First-principles data

BaKr2F6 (space group C2/m); r2SCAN; energy of formation -1.39 eV per atom
Ba5Ti2Re2O13 (space group Cmcm); HSE06 (remark: the magnetic order is undecided); net moment 0.00 μB per atom
AuGaSiO5 (space group C2/m); r2SCAN; density 6.73 g/cm³; energy above competing phases 62 meV/atom; cohesive energy 4.91 eV/atom
MoEu2O4 (space group #61); r2SCAN+U; bulk modulus 140 GPa